| formula | symmetry | method | result |
|---|---|---|---|
| ScCo2B2 | I4/mmm | r2SCAN | minimum over directions of the r2SCAN phonon-limited resistivity ρ at room temperature 9.03 μΩ·cm; maximum-to-minimum directional resistivity ratio from the r²SCAN functional 1.56; r2SCAN electron-phonon resistivity at 77 K in the Ziman approximation 0.85 μΩ·cm; temperature coefficient of the phonon-limited resistivity at room temperature in r2SCAN 0.437 % per K; Drude scattering time τ at room temperature 15.6 fs; r2SCAN plasma frequency 5.14 eV |
| NiBe2Zn | Fm-3m | r2SCAN | minimum over directions of the r2SCAN phonon-limited resistivity ρ at room temperature 6.47 μΩ·cm; maximum-to-minimum directional resistivity ratio from the r²SCAN functional 1; r2SCAN electron-phonon resistivity at 77 K in the Ziman approximation 0.78 μΩ·cm; temperature coefficient of the phonon-limited resistivity at room temperature 0.41 % per K; Drude relaxation time at room temperature (r2SCAN) 10.8 fs; r2SCAN plasma frequency 8.38 eV |
| Y$_2$RhH$_2$ (yttrium rhodium hydride) | #139 | r2SCAN | minimum over directions of the r2SCAN phonon-limited resistivity ρ at room temperature 10.03 μΩ·cm; maximum-to-minimum directional resistivity ratio from the r²SCAN functional 1.71; r2SCAN electron-phonon resistivity at 77 K in the Ziman approximation 1.91 μΩ·cm; temperature coefficient of the phonon-limited resistivity at room temperature in r2SCAN 0.388 % per K; Drude scattering time τ at room temperature 22.0 fs; r2SCAN plasma frequency 4.37 eV |
| Sc$_3$AlN (scandium aluminum nitride) | #221 | r2SCAN | minimum over directions of the r2SCAN phonon-limited resistivity ρ at room temperature 22.66 μΩ·cm; maximum-to-minimum directional resistivity ratio from the r²SCAN functional 1; r2SCAN electron-phonon resistivity at 77 K in the Ziman approximation 1.74 μΩ·cm; temperature coefficient of the phonon-limited resistivity at room temperature in r2SCAN 0.418 % per K; Drude relaxation time at room temperature (r2SCAN) 22.5 fs; r2SCAN plasma frequency 3.10 eV |